Simulation summary

[r2SCAN on HSE06 geometries] diamond cubic Si [Fd-3m], interstitial Ti, charge +2, spin 1, about C3v symmetry, nucleus: Si with 4 Si at 2.34 to 2.47 Å and 1 Ti at 2.48 Å, 2.48 Å from the atom with the most spin, mean of 3 alike (remark: the isotropic part lacks core polarization): ²⁹Si isotropic hf coupling (A_xx + A_yy + A_zz)/3 = 14.9 MHz, anisotropic part b of the silicon-29 hyperfine interaction (where A∥ = a + 2b) = -1.44 MHz
[hybrid DFT (HSE06)] beta-Si3N4 [P63/m], complex formed by C on the N site and B on the Si site, charge +1, spin 1/2, on the N site with 3 Si at a mean 1.73 Å, about C1 symmetry, nucleus: Si with 4 N at 1.71 to 1.91 Å, 2.81 Å from the atom with the most spin (remark: the isotropic part lacks core polarization): ²⁹Si isotropic hf coupling (A_xx + A_yy + A_zz)/3 = -55.6 MHz, anisotropic part b of the silicon-29 hyperfine interaction (where A∥ = a + 2b) = -3.81 MHz
[hybrid DFT (HSE06)] 4H-SiC, complex formed by a F interstitial and a Si vacancy, 4H polytype, charge -2, spin 1/2, on the quasi-cubic site of Si, about Cs symmetry, nucleus: Si with 4 C at 1.82 to 1.90 Å, 1.82 Å from the atom with the most spin, mean of 2 alike (remark: the isotropic part lacks core polarization): ²⁹Si isotropic hf coupling (A_xx + A_yy + A_zz)/3 = 32.4 MHz, anisotropic part b of the silicon-29 hyperfine interaction (where A∥ = a + 2b) = 0.61 MHz
[DD-PBE0 on HSE06 geometries] α-quartz SiO2 [P3221], C on Si's site next to interstitial H, charge 0, spin 1/2, about C1 symmetry, nucleus: Si with 4 O at 1.61 to 1.65 Å, 2.66 Å from the atom with the most spin (remark: this charge is never the stable one; the isotropic part lacks core polarization): ²⁹Si isotropic hf coupling (A_xx + A_yy + A_zz)/3 = -9.39 MHz, anisotropic part b of the silicon-29 hyperfine interaction (where A∥ = a + 2b) = -1.66 MHz